{"formula": "amorphous In-Zn oxide (In:Zn = 1:5)", "case": "12 O atoms (those within 4 Å of the defect) at an O vacancy (charge +2; the missing O was bonded to 4 Zn; nearest metals Zn at 1.7 Å, Zn at 2.4 Å, Zn at 2.7 Å, Zn at 2.9 Å and In at 3.1 Å)", "xc": "r2SCAN", "remark": "not checked against measurements; a learned potential made the glass; includes a lasting rearrangement of the glass; without the cell's charged background, about 0.2 eV higher per unit of positive charge", "average initial-state O 1s core-level binding energy shift relative to the same atoms in the defect-free structure [eV]": 0.14}
{"formula": "Ge-I", "case": "S_{Ge}-Ga_{Ge} complex, at the measured lattice, charge 0, spin 1/2, about C3v symmetry, nucleus: Ge with 3 Ge at 2.45 to 2.46 Å and 1 S at 2.48 Å, with the most spin, mean of 3 alike", "xc": "PBEsol on HSE06 geometries", "remark": "the cell is far too small for this state; sensitive to the k-mesh; the isotropic part lacks core polarization", "⁷³Ge Fermi contact hyperfine interaction [MHz]": -36.2, "anisotropic ⁷³Ge hyperfine coupling constant b (A∥ = a + 2b) [MHz]": -3.22}
{"formula": "zinc-blende InP", "sg": "F-43m", "case": "S on P's site next to a vacancy of In, in its lowest form at each charge", "xc": "HSE06", "remark": "the spin is unsure", "ε(0/-1) − E_VBM at ΔV/V = -1.5% (hydrostatic) [eV]": 0.380, "ε(0/-1) − E_VBM at ΔV/V = +1.5% (hydrostatic) [eV]": 0.469, "ε(0/-1) − E_VBM at +2% (001) biaxial strain, lowest-energy orientation [eV]": 0.356, "defect level E(0/-1) − E_v in the most stable orientation, uniaxially stressed along [110] to -1% strain [eV]": 0.356, "defect level E(0/-1) − E_v in the most stable orientation, uniaxially stressed along [110] to +1% strain [eV]": 0.415}
{"formula": "amorphous In-Ga oxide (In:Ga = 1:1)", "case": "O atom (of a hydroxyl; neighbours In at 2.18 Å (which has 4 O), In at 2.24 Å (6 O), Ga at 2.24 Å (5 O); H at 0.976 Å; 0.98 Å from the defect) at interstitial H (charge -1; as a hydroxyl; nearest metals In at 2.4 Å, Ga at 2.6 Å, In at 2.8 Å, Ga at 3.1 Å and Ga at 3.3 Å)", "xc": "HSE06 ΔSCF on r²SCAN geometries", "remark": "a learned potential made the glass; metals trap two of the electrons, and in HSE06 such forms are almost never as stable as charge +1; without the cell's charged background, about 0.2 eV higher per unit of positive charge", "ΔBE(O 1s) relative to the O mean in the defect-free film [eV]": 1.32}